Computed values

| formula | space group | case | theory | remark | result |
|---|---|---|---|---|---|
| sodium silver chloride Na2AgCl3 | #69 | - | DFT-r2SCAN | - | B0 35 GPa |
| GaAl2P3 | P3m1 | neutral P vacancy (next to 4 Al), 24-atom cell | DFT-r2SCAN | - | mean outward relaxation of the nearest neighbours around the defect -0.154 Å; largest atomic shift in the host crystal 0.334 Å |
| Cu2Sb2S5 | - | Sn_Sb in a sheet, 1 of 8 replaced | DFT-HSE06 | doubtful | work function 6.29 eV |
| CuAl2-type Ta2Ni | I4/mcm | Pt substituting for Ni, 1 in 8 | DFT-PBEsol | - | density of states within about 0.4 eV of the Fermi energy 0.888 states/eV per atom |
| strontium ruthenium oxide Sr4RuO6 | #167 | - | DFT-PBEsol | - | E_f -2.43 eV per atom |
| Hf3ZrS4Se4 | P2/m | neutral Hf vacancy (site 2 of 3), 24-atom cell, from the pure elements | DFT-PBEsol | doubtful: it includes the strain energy of another functional's geometry | formation enthalpy 6.66 eV |
| MgPtZn intermetallic | #216 | - | HISS | - | calculated band gap Eg 0.00 eV |
| Ni3GaB | R-3m | - | PET-OMat-S (machine-learned potential) | - | cell volume per atom 11.1 Å³/atom |
| thorium zirconium titanium oxide ThZrTiO6 | #8 | (0 1 0)-oriented surface, d_slab = 5.8 Å | r2SCAN+rVV10 | - | calculated lowest direct bandgap 3.781 eV |
| hafnium niobium telluride Hf2NbTe6 | - | V_Te (q = 0) (next to 3 Hf) in a sheet, 27-atom host supercell, chemical potentials taken from the elemental phases | DFT-HSE06 | doubtful: it includes the strain energy of another functional's geometry | formation enthalpy 1.96 eV |
| half-Heusler TiPtGe | - | Ta_Ge, 1 of 8 replaced | AM05 | doubtful: it includes the strain energy of another functional's geometry | energy of substitution 3.61 eV |
| ordered In0.5Ga0.25Al0.25Sb | #115 | Tl_In (site 2 of 3), 1 of 8 replaced | DFT-r2SCAN | - | energy of substitution 0.71 eV |
| Co2NiCu5 | Pmm2 | neutral Cu-on-Ni antisite, 32-atom cell, from the pure elements | MACE-MPA-0 (machine-learned potential) | - | formation enthalpy -0.05 eV |
| Ti3NbC2N2 | #65 | V_Ti (q = 0) (next to 2 C and 4 N), 32-atom host supercell | r2SCAN+SOC | - | density of states within about 0.4 eV of the Fermi energy 0.286 states/eV per atom |
| monoclinic AlNbO4 | C2/m | Ir substituting for Nb, 25% Ir | DFT-PBEsol | - | total magnetic moment per cell 2 μB |
| ZrCu7Al5 intermetallic | #8 | Zn_Al (next to 5 Al, 8 Cu and 1 Zr), 1 of 10 replaced | DFT-PBEsol | - | energy of substitution 0.49 eV |